Calculated properties

Crystal & System & Functional & Remark & Result \\
\hline
substrate-free HfO$_{2}$ film 8 cation layers thick, cut parallel to the ($\bar{1}$01) plane of the monoclinic P21/c crystal & 1 O per face in a 35 Å² surface unit cell, each replaced with 2 F & r2SCAN+rVV10 & not checked against measurements; the k-mesh can miss a band edge & electron affinity (from the bulk band edge, mean of both faces) 4.16 eV \\
a free-standing (001) film of 6 cation layers cut from polar orthorhombic (Pca21) ZrO2 & polar axis c, with 1 × (Cl⁻ added on the positive face and H⁺ added on the negative face) per 27 Å² cell & one-shot HSE06 on r2SCAN+rVV10 orbitals and geometries & not checked against measurements; sensitive to the arrangement of H; the k-mesh can miss a band edge & electron affinity (from the bulk band edge, polarization's positive face) 2.31 eV; electron affinity (from the bulk band edge, polarization's negative face) 2.00 eV \\
substrate-free Hf$_{0.5}$Zr$_{0.5}$O$_{2}$ film 6 cation layers thick, cut parallel to the (001) plane of the monoclinic P21/c crystal & alternating Hf/Zr layers, coverage of 1 HF per 27 Å² surface cell on each side & one-shot HSE06 on r2SCAN+rVV10 orbitals and geometries & not checked against measurements; sensitive to the arrangement of H; the k-mesh can miss a band edge & electron affinity (from the bulk band edge, face with the higher vacuum level) 3.11 eV; electron affinity (from the bulk band edge, face with the lower vacuum level) 3.00 eV \\